Computed values

PtSe2Br6 [P-1] by r2SCAN+rVV10 => E above hull 60 meV atom⁻¹, cohesive energy 2.49 eV/atom, volumetric mass density 5.11 g/cm3, ΔEf with SOC -0.208 eV/atom
cesium octafluororhenate(VII) [#129] by r²SCAN => E above hull 0.0 meV atom⁻¹, cohesive energy 4.02 eV/atom, volumetric mass density 4.95 g/cm3, ΔEf with SOC -2.483 eV/atom